DFT results

## reaction Rh(hfac)(CO)2(g) + 1/2 Al(CH3)3(g) → Rh(s) + 1/2 Al(hfac)(CH3)2(g) + 1/2 Hhfac(g) + 1/4 C2H4(g) + 2 CO(g), Hhfac: hexafluoroacetylacetone (enol), hfac: hexafluoroacetylacetonate
r2SCAN+rVV10//rev-vdW-DF2 results
remark: this method missed its lab check, putting depositions too far uphill
reaction energy without zero-point or thermal corrections: 0.55 eV
Gibbs reaction energy at 200 °C, all gases at 1 bar each: -0.70 eV
Gibbs reaction energy at 300 °C, all gases at 1 bar each: -0.94 eV
Gibbs reaction energy at 400 °C, all gases at 1 bar each: -1.17 eV

## the reaction Ru(C6H6)(tmm)(g) + 4 CH3CH(CH3)OH(g) → Ru(s) + 4 CH3C(CH3)O(g) + 5 C2H4(g), tmm: trimethylenemethane
optB88-vdW//rev-vdW-DF2 results
remark: this method missed its lab check, putting depositions too far uphill
reaction energy without zero-point or thermal corrections: 2.14 eV
Gibbs reaction energy at 200 °C, all gases at 1 bar each: -1.96 eV
Gibbs reaction energy at 300 °C, all gases at 1 bar each: -2.71 eV
Gibbs reaction energy at 400 °C, all gases at 1 bar each: -3.46 eV

## the reaction CoCp(CO)2(g) + AlI3(g) + 5/2 H2(g) → CoAl(s) + CH3CHCH2(g) + C2H4(g) + 2 CO(g) + 3/2 I2(g)
optB88-vdW//rev-vdW-DF2 results
remark: this method missed its lab check, putting depositions too far uphill
reaction energy without zero-point or thermal corrections: 2.48 eV
Gibbs reaction energy at 200 °C, all gases at 1 bar each: 1.82 eV
Gibbs reaction energy at 300 °C, all gases at 1 bar each: 1.63 eV
Gibbs reaction energy at 400 °C, all gases at 1 bar each: 1.45 eV

## the reaction Mo(CH2CHCHCH2)3(g) + 12 H2O2(g) → Mo(s) + 12 CO2(g) + 21 H2(g)
optB88-vdW//rev-vdW-DF2 results
remark: this method missed its lab check, putting depositions too far uphill
reaction energy without zero-point or thermal corrections: -32.06 eV
Gibbs reaction energy at 200 °C, all gases at 1 bar each: -47.30 eV
Gibbs reaction energy at 300 °C, all gases at 1 bar each: -49.66 eV
Gibbs reaction energy at 400 °C, all gases at 1 bar each: -52.05 eV

## reaction Ir(MeCp)(cod)(g) + 5 HCHO(g) → Ir(s) + 19/6 cyclo[C(CH2)CHCHCHCH](g) + 5 H2O(g), cod: 1,5-cyclooctadiene
r2SCAN+rVV10//rev-vdW-DF2 results
remark: this method missed its lab check, putting depositions too far uphill
reaction energy without zero-point or thermal corrections: -1.66 eV
Gibbs reaction energy at 200 °C, all gases at 1 bar each: -3.35 eV
Gibbs reaction energy at 300 °C, all gases at 1 bar each: -3.71 eV
Gibbs reaction energy at 400 °C, all gases at 1 bar each: -4.07 eV

## reaction Ir(acac)(CO)2(g) + Al(CH3)3(g) → IrAl(s) + CH3C(O)CHCCH2(g) + 2/3 CH3CCH(g) + 3 CO(g) + 11/3 H2(g), acac: acetylacetonate
r2SCAN+rVV10//rev-vdW-DF2 results
remark: this method missed its lab check, putting depositions too far uphill
reaction energy without zero-point or thermal corrections: 5.64 eV
Gibbs reaction energy at 200 °C, all gases at 1 bar each: 0.80 eV
Gibbs reaction energy at 300 °C, all gases at 1 bar each: -0.03 eV
Gibbs reaction energy at 400 °C, all gases at 1 bar each: -0.85 eV

## the reaction Co(iPr-dad)2(g) + 2 SiH4(g) → CoSi2(s) + 4 CH3CHCH2(g) + 4 HCN(g) + 6 H2(g), iPr-dad: 1,4-diisopropyl-1,4-diazabutadiene
r2SCAN+rVV10//rev-vdW-DF2 results
remark: this method missed its lab check, putting depositions too far uphill
reaction energy without zero-point or thermal corrections: 7.53 eV
Gibbs reaction energy at 200 °C, all gases at 1 bar each: -1.63 eV
Gibbs reaction energy at 300 °C, all gases at 1 bar each: -3.29 eV
Gibbs reaction energy at 400 °C, all gases at 1 bar each: -4.95 eV

## the reaction WF6(g) + 7/4 Si2H6(g) → WSi2(s) + 3/2 SiF4(g) + 21/4 H2(g)
optB88-vdW//rev-vdW-DF2 results
remark: this method missed its lab check, putting depositions too far uphill
reaction energy without zero-point or thermal corrections: -5.96 eV
Gibbs reaction energy at 200 °C, all gases at 1 bar each: -7.95 eV
Gibbs reaction energy at 300 °C, all gases at 1 bar each: -8.33 eV
Gibbs reaction energy at 400 °C, all gases at 1 bar each: -8.71 eV

## reaction TaCp(CO)4(g) + 3/2 [Al(N(CH3)2)3]2(g) → Al3Ta(s) + CpH(g) + 9 CH3NCH2(g) + 4 CO(g) + 4 H2(g)
RPBE//rev-vdW-DF2 results
remark: this method missed its lab check, putting depositions too far uphill
reaction energy without zero-point or thermal corrections: 13.90 eV
Gibbs reaction energy at 200 °C, all gases at 1 bar each: 0.63 eV
Gibbs reaction energy at 300 °C, all gases at 1 bar each: -1.75 eV
Gibbs reaction energy at 400 °C, all gases at 1 bar each: -4.12 eV

## NbI5(g) + 13/4 SiH3N(CH3)2(g) → NbSi2(s) + 5/4 SiI4(g) + 13/4 CH3NCH2(g) + 13/2 H2(g)
RPBE//rev-vdW-DF2 results
remark: this method missed its lab check, putting depositions too far uphill
reaction energy without zero-point or thermal corrections: 2.42 eV
Gibbs reaction energy at 200 °C, all gases at 1 bar each: -2.16 eV
Gibbs reaction energy at 300 °C, all gases at 1 bar each: -2.96 eV
Gibbs reaction energy at 400 °C, all gases at 1 bar each: -3.76 eV

## reaction Pt(CH3)2(cod)(g) + SiH4(g) → PtSi(s) + 5 C2H2(g) + 6 H2(g), cod: 1,5-cyclooctadiene
RPBE//rev-vdW-DF2 results
remark: this method missed its lab check, putting depositions too far uphill
reaction energy without zero-point or thermal corrections: 10.14 eV
Gibbs reaction energy at 200 °C, all gases at 1 bar each: 2.59 eV
Gibbs reaction energy at 300 °C, all gases at 1 bar each: 1.29 eV
Gibbs reaction energy at 400 °C, all gases at 1 bar each: -0.03 eV

## reaction TaCl5(g) + 9 SiH3Cl(g) → TaSi2(s) + 7 SiH2Cl2(g) + 13/2 H2(g)
rev-vdW-DF2 results
remark: this method missed its lab check, putting depositions too far uphill
reaction energy without zero-point or thermal corrections: -2.16 eV
Gibbs reaction energy at 200 °C, all gases at 1 bar each: -3.90 eV
Gibbs reaction energy at 300 °C, all gases at 1 bar each: -4.23 eV
Gibbs reaction energy at 400 °C, all gases at 1 bar each: -4.57 eV